First-principles data

Q: What does rev-vdW-DF2 give for the reaction H2* → 2 H* on Ru(0001) precovered with 2.9 CH2CHCH2 per nm² (1.02 nm² cell) (remark: not checked against measurements)?
A: The ΔrE for separately adsorbed species is -0.75 eV.

Q: What does RPBE//rev-vdW-DF2 give for the dissociation of adsorbed CH3OH into adsorbed CH2OH and H on Rh(111) with 1.9 preadsorbed Cp ligands per nm² (surface cell area 1.57 nm²) (remark: not checked against measurements)?
A: The ΔrE for separately adsorbed species is 0.28 eV.